First-principles data

We ran r2SCAN on BaCo2P2 (space group #154) and found that its effective hole mass parallel to the ab plane is 1.8 m_0 and its hole effective mass along the c axis is 0.73 m_0.
We ran r2SCAN on Ag2Zn9Al (space group #123) and found that its average volume per atom is 14.8 Å³ per atom.
We ran r2SCAN+rVV10 on Rb2PoBr2Cl4 (space group #87) and found that its effective hole mass parallel to the ab plane is 3.2 m_0 and its hole effective mass along the c axis is 0.92 m_0.
When Nd3Pd5Sn5 (space group #12) is calculated with r2SCAN, the average volume of neodymium atoms by Bader partitioning is 20.0 Å3, the average volume of palladium atoms by Bader partitioning is 21.2 Å3 and the average volume of tin atoms by Bader partitioning is 23.5 Å3.
When K2Pu3Cl8 (space group C2/m) is calculated with r2SCAN+rVV10, the 300 K effective density of valence-band states NV is 1.5e+20 per cm³ and the ΔE to next VB (same spin) is 0.17 eV.
We ran r2SCAN on Ti2Ir6B (space group #123) and found that its principal EFG component Vzz at the Ti site is -0.14 ×10²¹ V/m², its EFG asymmetry (Ti) is 0.00, its size of the Ti NMR quadrupolar coupling CQ is 0.813 MHz, its maximum titanium nuclear quadrupole resonance (NQR) frequency is 0.174 MHz and its principal EFG component Vzz at the B site is 0.00 ×10²¹ V/m².
We ran r2SCAN on LaCuAu11 (space group #12) and found that its average interband contribution to Im(ε) in the 800–2500 nm range is 52.
We ran r2SCAN on CrMn4Ru (space group #5) and found that its ρ_calc is 7.40 g/cm3.
We ran r2SCAN on Au8Zn (space group #71) and found that its average interband contribution to Im(ε) in the 800–2500 nm range is 16.
We ran r2SCAN on TaNi2Ir (space group P4/mmm) and found that its bandgap calculated with spin–orbit coupling (SOC) is 0.00 eV.
We ran r2SCAN+rVV10 on In2TeCl (space group #59) and found that its In–Te nearest-neighbor distance is 2.98 Å and its In–Cl nearest-neighbor distance is 2.99 Å.
When BaMgIn2 (space group R-3m) is calculated with r2SCAN, the average volume of barium atoms by Bader partitioning is 32.2 Å3, the average volume of magnesium atoms by Bader partitioning is 10.2 Å3 and the average volume of indium atoms by Bader partitioning is 44.6 Å3.
When PdSe2S2 (space group #2) is calculated with r2SCAN, the imaginary part of the interband dielectric function at 0.5 eV is 45, the imaginary part of the interband dielectric function at 0.75 eV is 44, the imaginary part of the interband dielectric function at 1 eV is 24, the imaginary part of the interband dielectric function at 1.25 eV is 14, the imaginary part of the interband dielectric function at 1.5 eV is 13 and the imaginary part of the interband dielectric function at 2 eV is 8.6.
We ran r2SCAN on ordered CaMg0.5Zn4.5 (space group #166) and found that its imaginary part of the interband dielectric function at 0.5 eV is 108, its imaginary part of the interband dielectric function at 0.75 eV is 81, its imaginary part of the interband dielectric function at 1 eV is 60, its imaginary part of the interband dielectric function at 1.25 eV is 30, its imaginary part of the interband dielectric function at 1.5 eV is 19 and its imaginary part of the interband dielectric function at 2 eV is 18.
When La6Co2In (space group #71) is calculated with r2SCAN, the average volume per atom is 29.2 Å³ per atom.
We ran r2SCAN on SrCo12B6 (space group #166) and found that its average volume of strontium atoms by Bader partitioning is 16.0 Å3, its average volume of cobalt atoms by Bader partitioning is 10.5 Å3 and its average volume of boron atoms by Bader partitioning is 8.1 Å3.